{"compound": "the gas-phase dissociative ionization e⁻ + W(vinyl)F5 → WF5⁺ + C2H3 + 2 e⁻", "method": "PBE0-D3(BJ)//ωB97X-D3(BJ)", "remark": "not checked against measurements", "thermodynamic threshold energy at 0 K [eV]": 11.39}
{"compound": "SiH2Cl2 adsorbed on Si-terminated PtSi(011) (axes b < a < c)", "method": "rev-vdW-DF2", "remark": "this method missed its lab check", "ΔE_ads (negative for stable adsorption) [eV]": -0.36, "E_f [HCl(g)/SiH4(g)/H2(g) reference] [eV]": -1.95}
{"compound": "otherwise hydrogen-terminated Ge(001) 2x1 surface", "system": "reaction Ge2H6(g) → GeH3* + GeH3* (dissociative adsorption; GeH3 goes to the Sn atom and GeH3 to the Ge atom) at the two atoms of one dimer (bare Ge and bare Sn), 2.56 nm² cell", "method": "r2SCAN+rVV10", "remark": "not checked against measurements", "E_ads of the unreacted molecule (negative = bound) [eV]": -0.57, "reaction energy ΔE, separated reactants → product, at the most favorable site found [eV]": -1.86}
{"compound": "isolated Al2O3(010) slab of 5 cation layers built from the θ phase (C2/m)", "system": "indexed on a 11.8 × 2.9 × 5.6 Å cell, bare", "method": "r2SCAN on r2SCAN+rVV10 geometries", "remark": "not checked against measurements; it may have no barrier to the lower form; only metastable", "surface energy (mean of both faces) [J/m2]": 2.27, "energy relative to the bulk α (corundum, R-3c) phase [meV per cation]": 961.4, "size of the vacuum-level shift from one face to the other [eV]": 0.94}